Calculated properties

According to HSE12s, Fe2Co [I4/mmm] has a total magnetic moment per atom of 2.68 Bohr magnetons per atom.